Calculated properties

CCSD(T)//PBE0-D3(BJ) gives the gas-phase reaction SbH2(NMe2) → SbH + HNMe2 (remark: not checked against measurements; the products need a change of spin) a H_TS − H_reactants at 298 K, single step of 159.8 kJ/mol.

ωB97M-V//ωB97X-D3(BJ) predicts that the gas-phase silylation TiF4 + SiH2Cl2 → Ti(SiHCl2)F3 + HF (remark: not checked against measurements) has an enthalpy of the singlet transition state relative to the separated reactants at 298 K of 219.2 kJ/mol.

CCSD(T)//ωB97M-V predicts that the gas-phase reaction NbI5 + NH3 → NbI4(NH2) + HI (remark: not checked against measurements; the barrier from the reactants' complex may be much higher) has a ΔH^‡ at 298 K for one step, referenced to isolated reactants of 37.7 kJ/mol.

PW6B95-D3(BJ)//ωB97X-D3(BJ) predicts that the gas-phase reaction Al(CH3)3 + HOSiH2OSiH2OH → Al(OSiH2OSiH2OH)(CH3)2 + CH4 (path: proton relay through the neighboring OH; second reactant: a molecular model of a pair of neighbouring silanols; surface modeled: silica) (remark: not checked against measurements; the direct proton transfer may be lower) has an enthalpy of the singlet transition state relative to the separated reactants at 298 K of -34.8 kJ/mol.

ωB97M(2)//PBE0-D3(BJ) predicts that the gas-phase reaction TaMe5 + HF → TaMe4F + CH4 (remark: not checked against measurements; the reactants first form a complex; the barrier from the reactants' complex may be much higher) has a ΔH^‡ at 298 K for one step, referenced to isolated reactants of -10.1 kJ/mol.

CCSD(T)//PBE0-D3(BJ) gives the gas-phase reaction ZnH(OiPr) → ZnH(OH) + propene (remark: not checked against measurements) a H_TS − H_reactants at 298 K, single step of 258.1 kJ/mol.

CCSD(T)//PBE0-D3(BJ) predicts that the gas-phase reaction PbEt2 → PbHEt + C2H4 (remark: not checked against measurements; the saddle lies below the separated products) has a H_TS − H_reactants at 298 K, single step of 96.6 kJ/mol.

PW6B95-D3(BJ)//ωB97X-D3(BJ) gives the metathesis reaction PtCl2(CO)2 + SiH2I2 → PtClI(CO)2 + SiH2ClI in the gas phase (remark: not checked against measurements) an enthalpy of the singlet transition state relative to the separated reactants at 298 K of 65.8 kJ/mol.

RPBE//PBE0-D3(BJ) predicts that the gas-phase reaction Al(CH3CH(CH2)CH3)2(iPr-amd) → Al(CH3CH(CH2)CH3)(iPr-amd)(CH3) + CH3CHCH2 (iPr-amd: N,N'-diisopropylacetamidinate) (remark: the same calculation in ωB97M-V missed its lab check on main-group barriers) has a transition-state enthalpy relative to reactants at 298 K, one step of 226.5 kJ/mol.

PBE0-D3(BJ)//ωB97X-D3(BJ) predicts that the gas-phase protolysis Pt(MeCp)(CH3)3 + HCOOH → Pt(HCOO)(CH3)3 + MeCpH (MeCpH: 1-methylcyclopentadiene) (remark: the same calculation in ωB97M-V missed its lab check on activation energies) has an enthalpy of the singlet transition state relative to the separated reactants at 298 K of 58.4 kJ/mol.

ωB97M-V//ωB97X-D3(BJ) predicts that the gas-phase protolysis Ru(EtCp)(dmpd) + N2H4 → Ru(NH2NH)(EtCp) + Hdmpd (Hdmpd: 2,4-dimethyl-1,3-pentadiene, dmpd: 2,4-dimethylpentadienyl) (remark: this method missed its lab check on activation energies; the saddle lies below the separated products) has an enthalpy of the singlet transition state relative to the separated reactants at 298 K of 88.7 kJ/mol.

PW6B95-D3(BJ)//ωB97X-D3(BJ) predicts that the gas-phase reaction WF6 + Si(OH)(OSiH3)3 → W(OSi(OSiH3)3)F5 + HF (second reactant: a molecular model of a lone silanol; surface modeled: silica) (remark: not checked against measurements) has an enthalpy of the singlet transition state relative to the separated reactants at 298 K of 43.1 kJ/mol.